DFT results

When BaSrPtSi (R3m) is calculated with LDA, the mean atomic volume is 31.6 Å^3/atom.
When dicobalt carbide (Pnnm) is calculated with HSE06 (remark: without LO-TO splitting), the ω_max(Γ) is 666 cm⁻¹.
We ran r2SCAN+rVV10 on CsKCdO2 (C2/m) and found that its mean atomic volume is 21.2 Å^3/atom.
We ran PBEsol on Zr3VN4 (Pmm2) (remark: without LO-TO splitting) and found that its ω_max(Γ) is 687 cm⁻¹.